{"formula": "CuAl2O4 (copper aluminate)", "sg": "#132", "xc": "r2SCAN+U+rVV10", "formation enthalpy [eV per atom]": -2.5, "experiment": "CuAl2O4 (Fd-3m): formation enthalpy = -1823 kJ/mol (298 K)"}
{"formula": "BaYO(BO3)", "sg": "#12", "xc": "DFT (r2SCAN)", "atomic volume [Å³/atom]": 14}
{"formula": "Li6Ni3Fe5CrO15", "sg": "#2", "xc": "r2SCAN+U", "bulk modulus B_0 [GPa]": 150}
{"formula": "CsCl-type cesium auride(110) surface", "xc": "DFT (r2SCAN)", "surface energy per unit area [J/m²]": 0.2}
{"formula": "Cu2Ni4Se5", "sg": "#194", "xc": "r2SCAN+rVV10", "formation enthalpy [eV per atom]": -0.3}
{"formula": "CdAlGeAs3", "sg": "P2221", "xc": "r2SCAN+rVV10", "atomic volume [Å³/atom]": 24}
{"formula": "MgInAlSiS6", "sg": "#144", "xc": "DFT (r2SCAN)", "atomic volume [Å³/atom]": 23}
{"formula": "CoWO3(SeO4)", "sg": "#14", "xc": "r2SCAN+U+rVV10", "density [g/cc]": 5.76, "decomposition energy ΔE_d (compound minus competing phases) [meV/atom]": 27}
{"formula": "Gd3In5O12", "sg": "#164", "case": "pair: Gd In", "xc": "a learned potential", "minimum ΔE_swap for one atom pair (MLIP energies and geometries, no DFT relaxation) [eV]": -0.35, "ΔE of the lowest-energy other atomic arrangement vs. the reference crystal by machine-learning force field (minimal cells, or any cell if clearly more stable than the reference, MLFF-relaxed and not DFT-relaxed) [meV/atom]": -1}
{"formula": "Ta2Cr3C2", "sg": "#139", "xc": "DFT (r2SCAN)", "maximum local moment m_max [μB]": 2.52, "magnetisation μ_0M [T]": 0.36, "absolute spin polarisation at the Fermi level [%]": 14}
{"formula": "LaScHfO5", "sg": "#55", "xc": "DFT (r2SCAN)", "density [g/cc]": 6.66, "decomposition energy ΔE_d (compound minus competing phases) [meV/atom]": 58, "E_coh per atom [eV per atom]": 7.36}
{"formula": "BiMn3O6(100) surface", "sg": "#2", "xc": "DFT (r2SCAN)", "surface energy per unit area [J/m²]": 0.7}